crystal, space group, method, remark, K_0 [GPa]
Mn4Pt3Ni, P4/mmm, DFT (PBEsol), -, 179
Mg1 Pd2 Ti1, "Fm-3m, no. 225", SevenNet-0 (machine-learned potential), -, 120
TiNbAu, P4/nmm, SevenNet-0 (machine-learned potential), -, 151
Ga3 La2 Y1, "P4/mmm, no. 123", HSE06 hybrid DFT, -, 60
Al1 Co2 Cu1, "Fm-3m, no. 225", HSEsol, doubtful, 123
Y2NBr3, C2/m, PET-OMAD-S (machine-learned potential), -, 17
Al1 As1 In1 P1, "Pmm2, no. 25", DFT (PBEsol), -, 70
Al1 Ga2 N1 P2, "Cm, no. 8", r2SCAN meta-GGA, -, 109